Relaxed structures from a DFT study of these cases:
- a regular C-C bond with added 2 H near the interface of SiO2 on the polar faces of 4H-SiC (model 4)
- a regular C-C bond near the interface of SiO2 on the polar faces of 4H-SiC (model 4)

They can include metastable forms and reference structures, such as a clean host or a free molecule. Learned potentials proposed many of the starting structures, and made any amorphous part.

A periodic cell (C92H10O62Si118, charge -2), relaxed in r2SCAN:
282
Lattice="11.0972 0 0 -0.4268 11.089 0 -0.2095 -0.4619 25.8273" pbc="T T T"
C 10.217 9.216 0.542
C 8.887 4.124 0.632
C 1.65 0.396 0.701
C 9.741 1.125 0.709
C 6.714 1.918 0.675
C 0.765 3.332 0.7
C 7.182 9.963 0.683
C 4.185 10.667 0.729
C 3.772 2.576 0.819
C 5.923 4.717 0.801
C 2.95 5.536 0.767
C -0.04 6.282 0.75
C 8.049 7.034 0.78
C 5.076 7.739 0.817
C 2.188 8.562 0.752
Si 6.32 0.152 1.256
Si 0.354 1.61 1.343
Si 8.454 2.373 1.295
Si 10.597 4.572 1.338
Si 1.684 6.791 1.303
Si 9.773 7.523 1.306
Si 0.81 9.748 1.307
Si 8.924 10.462 1.258
Si 3.354 0.844 1.375
Si 2.483 3.82 1.354
Si 7.63 5.306 1.368
Si 4.647 6.009 1.36
Si 6.775 8.24 1.385
Si 5.448 3.058 1.513
Si 3.845 8.974 1.51
C 6.353 0.132 3.187
C 0.368 1.604 3.225
C 8.475 2.353 3.202
C 2.496 3.817 3.246
C 10.607 4.561 3.225
C 1.667 6.795 3.21
C 9.771 7.53 3.208
C 0.801 9.731 3.204
C 8.917 10.465 3.173
C 3.36 0.85 3.259
C 5.482 3.062 3.341
C 7.628 5.297 3.252
C 4.659 6.022 3.255
C 6.781 8.26 3.26
C 3.816 8.992 3.339
Si 9.755 1.105 3.842
Si -0.046 6.294 3.847
Si 7.207 9.991 3.848
Si 1.645 0.368 3.87
Si 6.785 1.834 3.887
Si 3.762 2.578 3.914
Si 0.789 3.33 3.871
Si 8.907 4.065 3.869
Si 5.926 4.803 3.911
Si 2.935 5.545 3.868
Si 8.067 7.028 3.873
Si 5.09 7.747 3.916
Si 2.08 8.504 3.878
Si 10.19 9.248 3.85
Si 4.234 10.732 3.899
C 9.753 1.106 5.735
C 2.931 5.549 5.747
C -0.057 6.289 5.73
C 10.185 9.249 5.736
C 7.203 9.989 5.741
C 1.648 0.371 5.751
C 6.779 1.84 5.768
C 3.773 2.584 5.782
C 0.787 3.324 5.75
C 8.903 4.061 5.75
C 5.923 4.8 5.778
C 8.057 7.024 5.751
C 5.075 7.759 5.78
C 2.07 8.51 5.753
C 4.224 10.732 5.774
Si 8.055 0.614 6.404
Si 5.067 1.362 6.423
Si 2.067 2.096 6.406
Si 10.177 2.827 6.391
Si 7.201 3.566 6.411
Si 4.207 4.312 6.401
Si 1.218 5.055 6.372
Si 9.334 5.789 6.383
Si 6.349 6.524 6.405
Si 3.353 7.276 6.392
Si 0.363 8.015 6.388
Si 8.48 8.752 6.385
Si 5.5 9.492 6.408
Si 2.506 10.235 6.4
Si 10.611 10.972 6.387
C 1.21 5.053 8.249
C -0.058 -0.11 8.279
C 8.048 0.613 8.298
C 5.063 1.363 8.313
C 2.063 2.107 8.291
C 10.166 2.825 8.281
C 7.195 3.565 8.302
C 4.197 4.31 8.281
C 9.324 5.782 8.265
C 6.332 6.516 8.279
C 3.345 7.281 8.266
C 0.36 8.017 8.272
C 8.473 8.75 8.272
C 5.493 9.491 8.299
C 2.504 10.237 8.283
Si 1.66 0.382 8.929
Si 9.752 1.1 8.939
Si 3.773 2.592 8.938
Si 0.769 3.34 8.904
Si 8.903 4.065 8.929
Si 5.902 4.789 8.924
Si 2.916 5.557 8.884
Si -0.062 6.282 8.889
Si 8.036 7.014 8.887
Si 5.055 7.756 8.911
Si 2.071 8.514 8.917
Si 10.184 9.257 8.907
Si 7.205 9.978 8.937
Si 4.208 10.723 8.947
Si 6.773 1.844 8.953
C 2.908 5.564 10.737
C 8.028 7.008 10.745
C 1.679 0.399 10.806
C 9.757 1.096 10.838
C 6.781 1.839 10.846
C 3.76 2.61 10.833
C 0.748 3.353 10.777
C 8.903 4.07 10.823
C 5.892 4.769 10.809
C -0.057 6.289 10.754
C 5.061 7.747 10.779
C 2.088 8.526 10.783
C 10.202 9.266 10.778
C 7.219 9.974 10.826
C 4.224 10.723 10.831
Si 9.751 7.525 11.317
Si 0.38 1.619 11.424
Si 2.445 3.865 11.383
Si 7.591 5.287 11.414
Si 4.606 6.026 11.392
Si 1.647 6.811 11.405
Si 6.768 8.247 11.419
Si 0.826 9.762 11.443
Si 6.366 0.1 11.488
Si 3.395 0.884 11.485
Si 8.498 2.345 11.483
Si 5.466 3.04 11.492
Si 10.595 4.609 11.487
Si 3.801 8.976 11.484
Si 8.925 10.447 11.515
C 9.724 7.531 13.112
C 2.308 3.978 13.217
C 0.404 1.644 13.283
C 7.531 5.265 13.293
C 4.583 5.995 13.264
C 1.64 6.822 13.252
C 6.804 8.222 13.302
C 3.878 8.931 13.325
C 0.848 9.835 13.298
C 6.412 0.102 13.389
C 3.528 0.894 13.417
C 8.552 2.353 13.399
C 5.469 2.926 13.429
H 3.044 3.269 13.532
C 10.548 4.66 13.472
C 8.935 10.424 13.516
Si 8.099 7.006 13.799
Si 1.738 0.438 13.917
Si 0.726 3.383 13.942
Si 5.795 4.742 13.913
Si 2.848 5.606 13.861
Si 5.108 7.689 13.883
Si 4.267 10.589 13.932
Si 9.841 1.094 13.984
Si 6.884 1.815 14.001
Si 8.833 4.129 14.006
Si -0.058 6.535 13.965
Si 10.321 9.102 13.978
Si 7.183 9.911 14.041
C 4.325 2.067 14.188
Si 1.875 8.47 14.224
H 3.663 2.704 14.771
H 4.823 1.572 15.027
C 0.106 7.974 15.224
O 8.356 6.96 15.423
O 5.636 4.889 15.545
O 2.821 5.412 15.496
O 5.375 7.504 15.522
O 1.589 0.585 15.567
O 10.092 1.184 15.63
O 7.069 1.882 15.646
O 0.798 3.122 15.599
O 8.589 4.341 15.648
O 4.312 10.497 15.589
O 6.859 9.821 15.692
Si 0.479 1.617 16.163
H 0.189 8.06 16.295
Si 8.426 5.742 16.478
Si 5.597 6.22 16.492
Si 5.519 10.121 16.588
Si 2.898 5.507 17.088
Si 6.772 1.792 17.22
O 7.021 6.015 17.31
O 9.742 5.75 17.42
O 6.262 0.308 17.537
O 1.438 6.087 17.534
O 4.292 6.289 17.469
O 5.563 2.815 17.552
O 0.556 1.545 17.765
O 4.969 9.132 17.787
O 3.227 4.107 17.861
O 8.033 1.969 18.244
Si -0.039 6.214 18.206
Si 4.503 3.424 18.599
O -0.354 7.766 18.591
O 10.52 10.409 19.114
Si 0.26 0.906 19.206
Si 4.604 9.621 19.293
O 3.936 -0.272 19.391
O 3.788 2.291 19.465
O 0.044 5.254 19.54
O 5.426 4.309 19.63
Si -0.009 8.974 19.6
O 10.145 1.787 19.845
Si 8.526 1.964 19.796
O 1.592 9.02 19.75
O 5.931 10.073 20.048
O 1.615 0.951 20.098
Si 3.235 0.966 20.147
O 2.268 6.479 20.224
O 4.043 8.385 20.194
O 7.945 3.38 20.385
Si 2.541 8.034 20.61
Si 1.088 5.473 20.733
O 7.998 0.77 20.777
Si 6.456 3.896 20.821
O 8.228 9.256 20.922
O 10.581 8.542 21.085
Si 7.073 10.361 21.102
O 1.801 4.166 21.383
O 5.815 2.616 21.571
O 3.687 1.061 21.718
O 8.603 6.753 21.718
O 6.557 5.154 21.835
Si 9.162 8.272 21.787
O 0.401 6.202 22.01
O 2.157 8.223 22.193
Si 4.584 2.159 22.489
O 6.578 10.086 22.624
Si 7.503 6.108 22.727
O 3.776 3.499 22.918
Si 2.44 4.372 22.878
Si 1.397 7.036 23.015
O 2.617 5.953 23.279
O 6.643 7.379 23.349
O 9.192 8.58 23.393
Si 6.257 8.944 23.734
O 5.212 1.549 23.861
O 8.24 5.172 23.868
O 4.648 9.037 23.936
O 7.654 2.553 24.036
O 2.977 -0.339 24.131
O 1.006 1.438 24.099
O 10.123 3.25 24.08
O 1.467 3.934 24.065
O -0.011 10.068 24.064
O 0.333 7.476 24.155
Si 10.379 8.689 24.509
Si 8.655 3.731 24.572
Si 1.481 0.01 24.678
Si 0.476 2.85 24.687
Si 6.272 2.279 24.852
Si 3.473 9.629 24.868
O 7.049 9.445 25.054
O 5.74 3.84 25.204
O 2.458 8.332 25.181
H 9.537 0.673 25.436
H 2.777 5.083 25.505
H -0.254 5.804 25.483
H 7.798 6.575 25.517
H 3.626 2.125 25.553
H 4.809 7.283 25.552

A periodic cell (C92H10O62Si118, charge +2), relaxed in r2SCAN:
282
Lattice="11.0972 0 0 -0.4268 11.089 0 -0.2095 -0.4619 25.8273" pbc="T T T"
C 8.883 4.117 0.638
C 10.21 9.209 0.554
C 1.642 0.388 0.706
C 9.736 1.117 0.715
C 6.711 1.912 0.683
C 0.759 3.324 0.706
C 7.176 9.956 0.692
C 4.179 10.663 0.738
C 3.767 2.57 0.824
C 5.919 4.71 0.803
C 2.944 5.53 0.774
C -0.045 6.273 0.761
C 8.044 7.027 0.787
C 5.07 7.733 0.823
C 2.182 8.557 0.758
Si 6.314 0.148 1.247
Si 0.349 1.603 1.335
Si 8.449 2.368 1.286
Si 2.476 3.813 1.344
Si 10.591 4.563 1.332
Si 1.679 6.784 1.294
Si 9.767 7.515 1.302
Si 0.802 9.743 1.301
Si 8.919 10.454 1.252
Si 3.346 0.837 1.365
Si 7.626 5.299 1.361
Si 4.643 6.002 1.352
Si 6.77 8.232 1.38
Si 5.444 3.052 1.506
Si 3.841 8.969 1.504
C 6.35 0.126 3.194
C 0.363 1.596 3.231
C 8.47 2.346 3.208
C 10.602 4.554 3.233
C 1.663 6.788 3.217
C 9.764 7.521 3.215
C 0.796 9.723 3.212
C 8.913 10.459 3.182
C 3.355 0.845 3.263
C 5.476 3.057 3.346
C 2.49 3.81 3.252
C 7.623 5.291 3.259
C 4.656 6.015 3.261
C 6.776 8.252 3.267
C 3.81 8.985 3.345
Si 9.75 1.102 3.827
Si -0.053 6.288 3.834
Si 10.184 9.236 3.836
Si 7.203 9.983 3.834
Si 1.642 0.361 3.853
Si 6.779 1.831 3.873
Si 3.759 2.572 3.899
Si 0.783 3.322 3.857
Si 8.903 4.059 3.86
Si 5.924 4.796 3.9
Si 2.932 5.539 3.853
Si 8.062 7.021 3.861
Si 5.085 7.74 3.903
Si 2.076 8.496 3.869
Si 4.23 10.726 3.882
C 9.751 1.102 5.737
C -0.057 6.282 5.738
C 10.184 9.241 5.74
C 7.2 9.984 5.745
C 1.647 0.366 5.756
C 6.778 1.836 5.775
C 3.775 2.577 5.786
C 0.787 3.319 5.755
C 8.904 4.055 5.758
C 5.924 4.797 5.786
C 2.931 5.54 5.753
C 8.056 7.018 5.759
C 5.075 7.753 5.785
C 2.073 8.501 5.762
C 4.224 10.725 5.778
Si 8.055 0.608 6.387
Si 5.069 1.354 6.404
Si 2.068 2.096 6.385
Si 10.18 2.823 6.379
Si 7.205 3.562 6.397
Si 4.21 4.305 6.385
Si 1.219 5.047 6.362
Si 9.334 5.782 6.37
Si 6.349 6.522 6.395
Si 3.358 7.265 6.378
Si 0.364 8.007 6.369
Si 8.477 8.748 6.366
Si 5.501 9.486 6.389
Si 2.508 10.228 6.374
Si 10.606 10.966 6.363
C -0.061 -0.116 8.271
C 8.053 0.609 8.298
C 5.07 1.352 8.323
C 2.074 2.106 8.295
C 10.18 2.823 8.294
C 7.206 3.562 8.307
C 4.214 4.302 8.287
C 1.22 5.048 8.26
C 9.329 5.782 8.273
C 6.337 6.523 8.29
C 3.359 7.267 8.276
C 0.364 8.01 8.276
C 8.473 8.749 8.272
C 5.501 9.487 8.307
C 2.511 10.232 8.283
Si 1.648 0.379 8.862
Si 9.752 1.099 8.915
Si 6.785 1.841 8.93
Si 3.786 2.589 8.907
Si 0.782 3.339 8.898
Si 8.914 4.063 8.916
Si 5.92 4.795 8.901
Si 2.928 5.536 8.871
Si -0.06 6.272 8.872
Si 8.043 7.017 8.874
Si 5.062 7.759 8.904
Si 2.081 8.499 8.873
Si 10.178 9.25 8.871
Si 7.211 9.98 8.92
Si 4.218 10.708 8.91
C 2.931 5.529 10.747
C 1.651 0.388 10.766
C 9.752 1.094 10.837
C 6.79 1.837 10.842
C 0.774 3.347 10.806
C 8.915 4.07 10.835
C 5.914 4.791 10.793
C -0.055 6.276 10.759
C 8.038 7.021 10.752
C 5.06 7.761 10.815
C 2.082 8.503 10.768
C 10.183 9.259 10.763
C 7.212 9.981 10.841
C 3.79 2.588 10.864
C 4.22 10.698 10.864
Si 3.353 0.851 11.31
Si 1.658 6.764 11.347
Si 9.757 7.517 11.316
Si 0.799 9.74 11.332
Si 0.357 1.62 11.392
Si 2.476 3.834 11.418
Si 7.616 5.304 11.407
Si 4.625 6.021 11.391
Si 6.781 8.25 11.422
Si 6.371 0.118 11.477
Si 8.497 2.351 11.475
Si 5.524 3.075 11.46
Si 10.608 4.594 11.483
Si 3.764 8.956 11.46
Si 8.92 10.451 11.492
C 9.754 7.523 13.137
C 1.673 6.769 13.194
C 0.824 9.767 13.189
C 3.317 0.794 13.327
C 0.353 1.632 13.268
C 2.382 3.909 13.295
C 7.603 5.327 13.293
C 4.604 6.007 13.271
C 6.794 8.243 13.325
C 6.389 0.111 13.409
C 8.529 2.367 13.401
C 5.654 3.095 13.365
C 10.595 4.639 13.512
C 3.738 8.914 13.454
C 8.946 10.424 13.549
H 3.127 3.244 13.707
H 4.685 2.848 13.783
Si 8.125 7.026 13.83
Si 1.371 0.296 13.932
Si 5.905 4.84 13.922
Si 2.892 5.573 13.894
Si -0.011 6.494 13.941
Si 5.127 7.653 13.942
Si 9.766 1.125 14.009
Si 6.868 1.858 14.045
Si 0.764 3.349 13.989
Si 8.851 4.146 14.031
Si 1.877 8.428 13.97
Si 10.317 9.076 13.961
Si 7.207 9.904 14.086
Si 4.429 10.467 14.086
C 3.542 1.306 14.44
C 0.359 8.026 15.179
H 3.675 1.679 15.441
O 8.456 6.986 15.44
O 5.679 4.921 15.544
O 2.829 5.51 15.518
O 1.355 0.386 15.557
O 9.997 1.26 15.645
O 0.882 3.004 15.616
O 5.383 7.506 15.561
O 7.005 1.863 15.666
O 8.58 4.356 15.653
O 6.879 9.809 15.719
O 4.36 10.476 15.698
Si 0.388 1.569 16.235
H 0.335 8.069 16.261
Si 8.469 5.755 16.512
Si 5.62 6.215 16.55
Si 5.604 10.098 16.721
Si 2.908 5.507 17.139
Si 6.778 1.812 17.274
O 7.061 6.046 17.317
O 9.81 5.735 17.388
O 5.496 2.757 17.526
O 1.449 6.083 17.548
O 4.311 6.281 17.502
O 6.361 0.298 17.603
O 0.549 1.48 17.799
O 3.237 4.079 17.826
O 5.011 9.103 17.854
O 8.042 2.055 18.254
Si -0.017 6.213 18.26
Si 4.485 3.391 18.628
O -0.338 7.777 18.551
O 10.495 10.387 19.144
Si 0.244 0.871 19.277
O 3.946 -0.289 19.391
Si 4.603 9.592 19.378
O 3.739 2.266 19.46
O 5.44 4.275 19.608
O 0.03 5.246 19.569
Si -0.017 8.952 19.625
Si 8.525 1.994 19.832
O 1.585 9.013 19.77
O 10.144 1.798 19.856
O 1.611 0.912 20.129
O 5.936 10.047 20.096
Si 3.232 0.934 20.178
O 2.229 6.471 20.237
O 4.023 8.353 20.237
O 7.949 3.404 20.417
Si 2.512 8.017 20.653
O 7.983 0.778 20.759
Si 6.447 3.891 20.847
Si 1.07 5.452 20.782
O 8.258 9.284 20.945
O 10.569 8.462 21.076
Si 7.089 10.367 21.138
O 1.803 4.146 21.399
O 5.808 2.588 21.552
O 3.698 1.032 21.732
O 8.553 6.742 21.704
Si 9.146 8.245 21.797
O 6.508 5.149 21.853
O 0.384 6.168 22.058
O 2.126 8.206 22.226
Si 4.592 2.139 22.499
Si 7.468 6.105 22.736
O 6.594 10.099 22.654
O 3.793 3.485 22.914
Si 2.455 4.353 22.894
Si 1.388 7.007 23.055
O 2.62 5.936 23.296
O 6.625 7.381 23.363
O 9.191 8.536 23.403
Si 6.252 8.945 23.747
O 5.221 1.532 23.869
O 8.215 5.172 23.874
O 4.644 9.046 23.944
O 7.66 2.545 24.042
O 2.967 -0.338 24.14
O 0.964 1.419 24.102
O 10.127 3.281 24.084
O 1.5 3.902 24.089
O -0.015 10.04 24.068
O 0.333 7.448 24.201
Si 10.374 8.666 24.515
Si 8.651 3.736 24.566
Si 1.464 -0.002 24.672
Si 0.47 2.842 24.684
Si 6.277 2.272 24.852
Si 3.465 9.63 24.868
O 7.051 9.436 25.07
O 5.738 3.829 25.212
O 2.458 8.328 25.197
H 9.533 0.664 25.442
H 2.772 5.077 25.51
H -0.261 5.793 25.493
H 7.794 6.569 25.522
H 3.623 2.12 25.557
H 4.805 7.278 25.557

A periodic cell (C92H10O62Si118), relaxed in r2SCAN:
282
Lattice="11.0972 0 0 -0.4268 11.089 0 -0.2095 -0.4619 25.8273" pbc="T T T"
C 8.879 4.123 0.638
C 10.209 9.216 0.551
C 1.641 0.395 0.706
C 9.733 1.124 0.714
C 6.706 1.917 0.68
C 0.756 3.331 0.708
C 7.172 9.962 0.685
C 4.176 10.668 0.737
C 3.763 2.576 0.825
C 5.915 4.717 0.805
C 2.941 5.535 0.775
C -0.049 6.281 0.757
C 8.04 7.033 0.784
C 5.066 7.738 0.822
C 2.179 8.563 0.759
Si 6.311 0.153 1.255
Si 0.346 1.609 1.343
Si 8.445 2.373 1.294
Si 10.588 4.571 1.34
Si 1.675 6.79 1.303
Si 9.764 7.522 1.308
Si 0.801 9.749 1.309
Si 8.915 10.46 1.258
Si 3.344 0.844 1.375
Si 2.474 3.819 1.355
Si 7.621 5.306 1.369
Si 4.639 6.008 1.361
Si 6.766 8.238 1.384
Si 5.44 3.058 1.513
Si 3.837 8.973 1.512
C 6.345 0.131 3.193
C 0.359 1.601 3.231
C 8.465 2.352 3.208
C 10.597 4.56 3.232
C 1.657 6.793 3.217
C 9.759 7.527 3.214
C 0.791 9.729 3.211
C 8.908 10.464 3.179
C 3.35 0.849 3.263
C 5.472 3.062 3.346
C 2.485 3.816 3.253
C 7.619 5.297 3.258
C 4.651 6.02 3.262
C 6.771 8.258 3.265
C 3.805 8.989 3.345
Si 9.745 1.106 3.839
Si -0.059 6.295 3.846
Si 10.179 9.242 3.849
Si 7.198 9.988 3.847
Si 1.637 0.366 3.867
Si 6.775 1.835 3.886
Si 3.754 2.576 3.911
Si 0.778 3.327 3.869
Si 8.897 4.065 3.871
Si 5.919 4.801 3.911
Si 2.927 5.545 3.865
Si 8.057 7.027 3.873
Si 5.081 7.745 3.915
Si 2.071 8.502 3.882
Si 4.225 10.73 3.896
C 9.746 1.105 5.738
C -0.065 6.288 5.738
C 10.178 9.247 5.741
C 7.196 9.987 5.746
C 1.641 0.37 5.754
C 6.773 1.839 5.774
C 3.769 2.581 5.783
C 0.779 3.324 5.753
C 8.897 4.06 5.757
C 5.918 4.801 5.785
C 2.924 5.547 5.751
C 8.049 7.022 5.761
C 5.07 7.756 5.785
C 2.066 8.508 5.761
C 4.219 10.728 5.776
Si 8.05 0.612 6.404
Si 5.063 1.357 6.42
Si 2.061 2.1 6.4
Si 10.172 2.827 6.393
Si 7.197 3.566 6.411
Si 4.202 4.31 6.397
Si 1.212 5.053 6.376
Si 9.328 5.786 6.385
Si 6.342 6.524 6.412
Si 3.351 7.272 6.391
Si 0.358 8.013 6.385
Si 8.473 8.752 6.384
Si 5.495 9.49 6.406
Si 2.502 10.235 6.393
Si 10.604 10.971 6.385
C -0.06 -0.11 8.281
C 8.049 0.611 8.302
C 5.062 1.355 8.316
C 2.064 2.112 8.285
C 10.167 2.826 8.29
C 7.196 3.564 8.309
C 4.203 4.307 8.278
C 1.21 5.053 8.258
C 9.32 5.784 8.277
C 6.329 6.52 8.298
C 3.349 7.276 8.273
C 0.357 8.014 8.278
C 8.471 8.749 8.28
C 5.495 9.489 8.305
C 2.506 10.239 8.282
Si 1.656 0.392 8.907
Si 9.75 1.102 8.938
Si 6.772 1.841 8.946
Si 3.771 2.592 8.929
Si 0.772 3.339 8.913
Si 8.904 4.064 8.934
Si 5.902 4.787 8.92
Si 2.92 5.542 8.882
Si -0.066 6.276 8.891
Si 8.036 7.016 8.896
Si 5.052 7.763 8.919
Si 2.073 8.512 8.894
Si 10.178 9.258 8.9
Si 7.205 9.979 8.935
Si 4.21 10.715 8.943
C 2.919 5.542 10.734
C 1.67 0.409 10.781
C 9.749 1.096 10.844
C 6.777 1.836 10.844
C 3.763 2.599 10.814
C 0.754 3.347 10.785
C 8.901 4.073 10.84
C 5.891 4.773 10.814
C -0.068 6.281 10.765
C 8.027 7.013 10.768
C 5.05 7.759 10.816
C 2.07 8.517 10.768
C 10.186 9.266 10.781
C 7.212 9.975 10.837
C 4.215 10.705 10.847
Si 9.751 7.525 11.339
Si 0.371 1.63 11.417
Si 7.59 5.288 11.418
Si 4.596 6.018 11.39
Si 1.648 6.776 11.358
Si 6.768 8.252 11.429
Si 0.811 9.78 11.378
Si 6.358 0.106 11.479
Si 3.382 0.891 11.466
Si 8.491 2.348 11.482
Si 5.455 3.033 11.465
Si 2.45 3.844 11.46
Si 10.607 4.595 11.507
Si 3.752 8.971 11.472
Si 8.914 10.454 11.513
C 2.271 4.001 13.221
C 1.641 6.832 13.194
C 9.719 7.549 13.159
C 0.841 9.87 13.225
C 0.374 1.656 13.275
C 7.51 5.279 13.317
C 4.562 5.999 13.277
C 6.767 8.239 13.328
C 6.379 0.087 13.388
C 3.501 0.905 13.385
C 8.523 2.357 13.404
C 5.446 2.917 13.407
C 3.741 8.918 13.44
C 10.528 4.667 13.517
C 8.925 10.43 13.547
Si 5.77 4.725 13.815
Si 2.816 5.549 13.844
Si 8.081 7.022 13.825
Si 1.712 0.485 13.886
Si 0.771 3.392 13.943
Si -0.031 6.524 13.939
Si 5.077 7.675 13.895
Si 1.872 8.491 13.948
Si 10.344 9.145 13.946
Si 9.826 1.117 13.995
Si 6.85 1.809 13.983
Si 8.814 4.128 14.025
Si 4.224 10.641 13.96
C 4.205 2.157 14.094
Si 7.161 9.926 14.07
H 3.432 2.903 14.258
H 4.533 1.819 15.085
C 0.352 8.061 15.177
O 1.552 0.558 15.537
O 2.814 5.554 15.505
O 8.392 6.979 15.451
O 5.371 7.457 15.525
O 10.072 1.207 15.636
O 7.025 1.885 15.63
O 0.803 3.117 15.607
O 5.548 4.841 15.591
O 4.251 10.533 15.61
O 8.505 4.34 15.667
O 6.797 9.858 15.718
H 5.644 4.011 16.149
Si 0.472 1.617 16.162
H 0.322 8.123 16.258
Si 8.426 5.744 16.493
Si 5.555 6.287 16.588
Si 5.463 10.181 16.618
Si 2.848 5.518 17.102
Si 6.766 1.821 17.209
O 6.99 5.999 17.304
O 5.595 2.973 17.424
O 9.731 5.732 17.427
O 4.25 6.308 17.526
O 6.151 0.389 17.557
O 1.396 6.073 17.558
O 0.558 1.526 17.756
O 3.232 4.106 17.825
O 4.951 9.146 17.782
O 8.005 1.984 18.237
Si -0.071 6.206 18.255
Si 4.503 3.433 18.58
O -0.389 7.765 18.584
O -0.564 10.402 19.123
Si 0.262 0.9 19.204
O 3.869 2.197 19.337
Si 4.599 9.58 19.322
O 3.926 -0.329 19.441
O 5.427 4.291 19.614
O 0.006 5.242 19.574
Si -0.013 8.961 19.611
O 1.591 8.976 19.729
O 10.132 1.776 19.824
Si 8.516 1.963 19.798
O 5.953 10.014 20.03
O 1.63 0.978 20.073
Si 3.247 0.954 20.134
O 2.243 6.445 20.226
O 4.041 8.321 20.183
O 7.943 3.387 20.37
Si 2.531 7.998 20.612
O 7.962 0.769 20.753
Si 6.459 3.899 20.827
Si 1.063 5.451 20.765
O 8.257 9.281 20.933
O -0.51 8.519 21.091
Si 7.072 10.351 21.104
O 1.79 4.147 21.402
O 5.818 2.618 21.564
O 3.679 1.11 21.696
O 8.588 6.76 21.713
O 6.549 5.165 21.821
Si 9.164 8.271 21.798
O 0.386 6.187 22.037
O 2.147 8.208 22.188
Si 4.588 2.178 22.494
O 6.562 10.08 22.618
Si 7.492 6.114 22.728
O 3.796 3.525 22.917
Si 2.442 4.371 22.894
Si 1.389 7.031 23.03
O 2.611 5.953 23.289
O 6.631 7.381 23.352
O 9.187 8.569 23.403
Si 6.244 8.944 23.737
O 5.21 1.553 23.86
O 8.225 5.173 23.866
O 4.636 9.038 23.942
O 7.653 2.552 24.041
O 2.968 -0.336 24.134
O 0.984 1.434 24.103
O 10.123 3.271 24.085
O 1.485 3.919 24.086
O -0.018 10.063 24.069
O 0.33 7.474 24.172
Si 10.373 8.687 24.518
Si 8.65 3.736 24.573
Si 1.47 0.01 24.679
Si 0.47 2.849 24.692
Si 6.269 2.28 24.855
Si 3.463 9.632 24.873
O 7.039 9.448 25.057
O 5.736 3.839 25.21
O 2.45 8.335 25.194
H 9.53 0.671 25.442
H 2.769 5.082 25.512
H -0.263 5.802 25.49
H 7.79 6.574 25.521
H 3.618 2.126 25.558
H 4.799 7.281 25.557
